Computed values

Calculations on Cu3Al (Pmmn, No. 59) with r²SCAN yield an enthalpy of formation of -0.20 eV/atom. In experiments on Cu3Al (phase not stated), the formation enthalpy is -16.8 kcal/mol (298 K).
Calculations on Be4IBrF6 (Cm, No. 8) with PBE yield an enthalpy of formation of -2.61 eV/atom.
Calculations on SrCdSbP (P4/nmm, No. 129) with r2SCAN+rVV10 yield an enthalpy of formation of -0.70 eV/atom.
Calculations on Sb3S4Cl (P21, No. 4) with r2SCAN+rVV10 yield an enthalpy of formation of -0.45 eV/atom.
With r2SCAN+D4, we obtain for GaAlTe2 (I4cm, No. 108) an enthalpy of formation of -0.34 eV/atom.
With r2SCAN+rVV10, we obtain for InTeBr (Pnnm, No. 58) an enthalpy of formation of -0.69 eV/atom.
Calculations on ZnBe(SeCN)4 (P21, No. 4) with r²SCAN yield an enthalpy of formation of 0.05 eV/atom.
Calculations on KOH·H2O (Cm, No. 8) with r2SCAN+rVV10 yield an enthalpy of formation of -1.33 eV/atom. Experimentally, KOH(H2O) (phase not stated) has a formation enthalpy of -179.6 kcal/mol (298 K).
Calculations on Si2As2O7 (P321, No. 150) with r2SCAN+rVV10 yield an enthalpy of formation of -2.18 eV/atom.
With r2SCAN+rVV10, we obtain for RbPS3 (R3m) an enthalpy of formation of -0.74 eV/atom.
With r²SCAN, we obtain for TaN (P63/mmc, No. 194) an enthalpy of formation of -1.06 eV/atom. Measurements on TaN (phase not stated) find a formation enthalpy of -58.2 kcal/mol (298 K).
Calculations on Pa5SnSb3 (P63/mcm) with r2SCAN+rVV10 yield an enthalpy of formation of -0.53 eV/atom.
With r2SCAN+rVV10, we obtain for Ba2Rh3Ir (R-3m, No. 166) an enthalpy of formation of -0.16 eV/atom.
Calculations on Cs2PbBi2Te5 (R3m, No. 160) with r2SCAN+rVV10 yield an enthalpy of formation of -0.69 eV/atom.
With r²SCAN, we obtain for La2ZnGeN4 (P21/m, No. 11) an enthalpy of formation of -0.96 eV/atom.
Calculations on TaMoRe2 (Fm-3m, No. 225) with r²SCAN yield an enthalpy of formation of -0.18 eV/atom.
With r²SCAN, we obtain for Li5InB4 (P2/m) an enthalpy of formation of -0.23 eV/atom.
With r2SCAN+rVV10, we obtain for NbMoO5Cl (Pm) an enthalpy of formation of -2.29 eV/atom.
Calculations on NaLiF2 (R-3m) with r²SCAN yield an enthalpy of formation of -3.02 eV/atom.
With r2SCAN+rVV10, we obtain for Li2ZrF6 (P-31m) an enthalpy of formation of -3.72 eV/atom.
Calculations on Nd2TiN2S2 (I4/mmm, No. 139) with r²SCAN yield an enthalpy of formation of -2.06 eV/atom.
Calculations on VSiP (P4/nmm, No. 129) with r²SCAN yield an enthalpy of formation of -0.53 eV/atom.
With r2SCAN+rVV10, we obtain for TcP2 (Pnnm, No. 58) an enthalpy of formation of -0.46 eV/atom.
With r2SCAN+rVV10, we obtain for Hg3Ta2(SO4)F10 (Fdd2, No. 43) an enthalpy of formation of -2.50 eV/atom.